Computed values

Mg3Ir2CuIn3(10-10) in P-62m, no. 189, 13.2 Å thick film by r2SCAN+D3(BJ)-ATM (remark: doubtful) => mean density of states in a window of roughly ±0.2 eV centred on EF 0.373 states/eV per atom
A15 Ta3Pt by DFT (PBEsol) => cell volume per atom 16.9 Å^3/atom
Ca3Pd2As4 in C2/m, no. 12, neutral Ca(Pd), 36 atoms per supercell by DFT (LDA) => mean density of states in a window of roughly ±0.4 eV centred on EF 0.292 states/eV per atom
Mg6CdZnS8 in P4/mmm, no. 123, Bi(S) (next to 6 Mg), 1 out of 16 by vdW-DF2 (remark: doubtful) => total magnetization of the cell 0.258 Bohr magnetons, largest atomic spin magnetic moment 0.083 Bohr magnetons
Sc6As2Te3Se in C2/m, neutral Se-on-As antisite, 36-atom cell by r2SCAN+SOC => mean density of states in a window of roughly ±0.4 eV centred on EF 0.519 states/eV per atom
TiGa2F8(010) in C2/m, no. 12, 6.9 Å thick film by HISS+SOC => VBM depth below vacuum 8.84 eV
NaZr2AsTe2(11-20) in R-3m, no. 166, 7.9 Å thick film by r2SCAN+SOC => mean density of states in a window of roughly ±0.2 eV centred on EF 0.427 states/eV per atom
Cu2MnGeS4 in I-42m by AM05 => calculated ε(lowest unoccupied) − ε(highest occupied) 0.111 eV